First-principles data

According to AM05, Sn2GeC in P-4m2 has a density of states within about 0.4 eV of the Fermi energy of 0.162 states/eV per atom.

According to HSE06 hybrid DFT, a neutral missing Te atom (site 1 of 5) in Cd5MgSeTe5 in Pm (24-atom supercell) has a theoretical widest DOS gap near the Fermi level EF of 1.614 eV and a theoretical energy gap between occupied and unoccupied states of 1.614 eV.

According to mBEEF, the Cu2Ge3O8 (100) surface in C2/m (14.4-Å-thick slab) (remark: not the ground state) has an ionization potential (IP) of 6.2 eV.

At the r2SCAN meta-GGA level, a neutral Al-on-In antisite in BeInAlSe4 in I-4 (56-atom cell) shows an average outward displacement of the defect's nearest neighbors of -0.175 Å and a maximum atomic displacement in the host lattice of 0.178 Å.

At the r2SCAN meta-GGA level, MoY3C3 in Cmcm shows a lattice parameter a of 8.824 Å, a lattice parameter b of 10.57 Å and a c lattice constant of 5.156 Å.

According to r2SCAN meta-GGA, an Y atom occupying a Ti lattice site in Cu3Au-type Ir3Ti (site fraction 1/8) has a density of states within about 0.4 eV of the Fermi energy of 0.751 states/eV per atom.

At the DFT-LDA level, Fe3PtNi4 in Cmmm shows a magnetic moment per atom of 1.4 Bohr magnetons per atom.

According to HSE06 hybrid DFT, ZnZr4O2 in P21/m has a density of states within about 0.4 eV of the Fermi energy of 0.381 states/eV per atom.

According to r2SCAN meta-GGA, a P atom occupying a Si lattice site (site 5 of 7) in ordered Sn0.125Si0.875 in P2/m (site fraction 1/28) has a lattice parameter a of 6.837 Å, a lattice parameter b of 3.949 Å, a c lattice constant of 13.02 Å, an average bond length at the dopant site (4 nearest neighbors) of 2.441 Å and a relative change in volume per atom of -0.495 %.

At the rVV10 level, Pb substituting for Bi in BiTeO3I in P21/c (1 in 4) shows a substitution energy E_sub of 0.9 eV.

At the HSE06+D3(BJ) level, Zn2Sn4Cd2O7N in P1 (two widely spaced dopants) shows a theoretical widest DOS gap near the Fermi level EF of 0.534 eV and a theoretical energy gap between occupied and unoccupied states of 0.534 eV.

At the r2SCAN meta-GGA level, Ca2NiC2 in P-3m1 shows a density of states within about 0.4 eV of the Fermi energy of 0.469 states/eV per atom.